DFT results

ferroelectric Pca2_1 Hf0.5Zr0.5O2(001) film sandwiched between O-terminated IrO2(100) electrodes under short-circuit conditions, 8 cation planes thick, ordered alloy, rutile IrO2 strained to fit the film, abrupt single-domain model, polarization counted from cubic fluorite, with 1 O added for each outermost cation at its top interface, polarized away from the top interface, planes counted from the interface that the polarization points away from by r²SCAN+rVV10 (remark: not checked against measurements; the film became distorted at an interface) → mean QTAIM charge of the cations in cation plane 1 2.66 e, mean QTAIM charge of the cations in cation plane 2 2.67 e, mean QTAIM charge of the cations in cation plane 3 2.67 e, mean QTAIM charge of the cations in cation plane 4 2.67 e, mean QTAIM charge of the cations in cation plane 5 2.67 e, mean QTAIM charge of the cations in cation plane 6 2.67 e
a shorted capacitor of wurtzite Al0.67Sc0.33N (0001) between Ti-ended TiN(111) electrodes, 8 cation planes thick, ordered alloy with zigzag chains of the rarer cation, rock-salt TiN strained to fit the film, single domain, with Ga in place of all the outermost cations at its top interface, polarized away from the top interface, planes counted from the interface that the polarization points away from by r²SCAN+rVV10 (remark: not checked against measurements; the electrode is strained by up to 5.6%; an interface reacted) → mean QTAIM charge of the cations in cation plane 1 1.21 e, mean QTAIM charge of the cations in cation plane 2 2.23 e, mean QTAIM charge of the cations in cation plane 3 2.24 e, mean QTAIM charge of the cations in cation plane 4 2.24 e, mean QTAIM charge of the cations in cation plane 5 2.24 e, mean QTAIM charge of the cations in cation plane 6 2.24 e
wurtzite-structured Al0.67Sc0.33N(0001) thin film with ruthenium (0001) top and bottom electrodes shorted together, 8 cation planes thick, ordered alloy with zigzag chains of the rarer cation, hcp Ru strained to fit the film, abrupt single-domain model, with 1/3 N added for each outermost cation at its top interface, polarized away from the top interface, planes counted from the interface that the polarization points away from by r²SCAN+rVV10 (remark: not checked against measurements) → mean QTAIM charge of the cations in cation plane 1 2.22 e, mean QTAIM charge of the cations in cation plane 2 2.23 e, mean QTAIM charge of the cations in cation plane 3 2.23 e, mean QTAIM charge of the cations in cation plane 4 2.23 e, mean QTAIM charge of the cations in cation plane 5 2.23 e, mean QTAIM charge of the cations in cation plane 6 2.23 e
(0001)-oriented wurtzite Zn0.67Mg0.33O between short-circuited zirconium-terminated ZrN(111) electrodes, film 8 cation layers thick, zigzag-chain ordering of the rarer cation, NaCl-type ZrN coherently strained to the film, monodomain, layers numbered from the interface at the tail of P by r²SCAN+rVV10 (remark: not checked against measurements; an interface reacted) → mean QTAIM charge of the cations in cation plane 1 0.59 e, mean QTAIM charge of the cations in cation plane 2 1.39 e, mean QTAIM charge of the cations in cation plane 3 1.41 e, mean QTAIM charge of the cations in cation plane 4 1.41 e, mean QTAIM charge of the cations in cation plane 5 1.40 e, mean QTAIM charge of the cations in cation plane 6 1.40 e
W/o-Hf0.5Zr0.5O2/W stack in short circuit ((001)-oriented Pca2_1 film, (110)-oriented metal), 8 cation planes thick, ordered alloy, bcc W strained to fit the film, abrupt single-domain model, polarization counted from cubic fluorite, with Ti in place of the metal of the electrode's first plane at its top interface, polarized toward the top interface, planes counted from the interface that the polarization points away from by r²SCAN+rVV10 (remark: not checked against measurements) → mean QTAIM charge of the cations in cation plane 1 2.41 e, mean QTAIM charge of the cations in cation plane 2 2.67 e, mean QTAIM charge of the cations in cation plane 3 2.67 e, mean QTAIM charge of the cations in cation plane 4 2.67 e, mean QTAIM charge of the cations in cation plane 5 2.67 e, mean QTAIM charge of the cations in cation plane 6 2.67 e
a shorted capacitor of wurtzite AlN (0001) between RhAl(110) electrodes, 8 cation planes thick, CsCl-type RhAl strained to fit the film, abrupt single-domain model, polarized from bottom to top, with one N moved from the film's outermost layer into the electrode at the bottom interface, one per 83 Å², neutral cell, planes counted from the interface that the polarization points away from by r²SCAN+rVV10 (remark: not checked against measurements; the electrode is strained by up to 6.4%; an electrode reconstructed) → mean QTAIM charge of the cations in cation plane 1 2.35 e, mean QTAIM charge of the cations in cation plane 2 2.40 e, mean QTAIM charge of the cations in cation plane 3 2.40 e, mean QTAIM charge of the cations in cation plane 4 2.40 e, mean QTAIM charge of the cations in cation plane 5 2.40 e, mean QTAIM charge of the cations in cation plane 6 2.40 e
Pca2_1 Hf0.5Zr0.5O2(001) ferroelectric capacitor with Si-terminated CoSi2(001) electrodes under short-circuit boundary conditions, 8 cation planes thick, ordered alloy, fluorite-type CoSi2 strained to fit the film, abrupt single-domain model, polarization counted from cubic fluorite, with 1/2 H added for each outermost cation at its top interface, polarized toward the top interface, planes counted from the interface that the polarization points away from by r²SCAN+rVV10 (remark: not checked against measurements; the electrode is strained by up to 5.1%) → mean QTAIM charge of the cations in cation plane 1 2.58 e, mean QTAIM charge of the cations in cation plane 2 2.67 e, mean QTAIM charge of the cations in cation plane 3 2.67 e, mean QTAIM charge of the cations in cation plane 4 2.67 e, mean QTAIM charge of the cations in cation plane 5 2.67 e, mean QTAIM charge of the cations in cation plane 6 2.67 e
parallel-plate capacitor of wurtzite-type AlN(0001) with both Pt(111) plates grounded, 8 cation planes thick, fcc Pt strained to fit the film, abrupt single-domain model, with 2/3 N added for each outermost cation at its top interface, polarized away from the top interface, planes counted from the interface that the polarization points away from by r²SCAN+rVV10 (remark: not checked against measurements; an electrode reconstructed) → mean QTAIM charge of the cations in cation plane 1 2.38 e, mean QTAIM charge of the cations in cation plane 2 2.40 e, mean QTAIM charge of the cations in cation plane 3 2.40 e, mean QTAIM charge of the cations in cation plane 4 2.40 e, mean QTAIM charge of the cations in cation plane 5 2.40 e, mean QTAIM charge of the cations in cation plane 6 2.40 e
a shorted capacitor of tetragonal (P4mm) BaTiO3 (001) between Pt(001) electrodes, 17 cation planes thick, ending in BaO, fcc Pt strained to fit the film, abrupt single-domain model, with Sr in place of all the outermost cations at its top interface, polarized toward the top interface, planes counted from the interface that the polarization points away from by r²SCAN+rVV10 (remark: not checked against measurements) → mean QTAIM charge of the cations in cation plane 1 1.50 e, mean QTAIM charge of the cations in cation plane 2 2.27 e, mean QTAIM charge of the cations in cation plane 3 1.56 e, mean QTAIM charge of the cations in cation plane 4 2.29 e, mean QTAIM charge of the cations in cation plane 5 1.56 e, mean QTAIM charge of the cations in cation plane 6 2.29 e
Pca2_1 HfO2(001) ferroelectric capacitor with Si-terminated WSi2(001) electrodes under short-circuit boundary conditions, 8 cation planes thick, tetragonal WSi2 strained to fit the film, abrupt single-domain model, polarization counted from cubic fluorite, polarized from bottom to top, with one O moved from the film's outermost layer into the electrode at the bottom interface, one per 52 Å², neutral cell, planes counted from the interface that the polarization points away from by r²SCAN+rVV10 (remark: not checked against measurements) → mean QTAIM charge of the cations in cation plane 1 2.50 e, mean QTAIM charge of the cations in cation plane 2 2.66 e, mean QTAIM charge of the cations in cation plane 3 2.66 e, mean QTAIM charge of the cations in cation plane 4 2.66 e, mean QTAIM charge of the cations in cation plane 5 2.66 e, mean QTAIM charge of the cations in cation plane 6 2.66 e